nickel(111)
functional: RPBE
first moment of the d-projected DOS of top-layer Ni, relative to the Fermi level: -1.41 eV

2-ML-thick Ni film grown pseudomorphically on Co(0001)
functional: RPBE
remark: the added element's arrangement is assumed
first moment of the d-projected DOS of top-layer Ni, relative to the Fermi level: -1.35 eV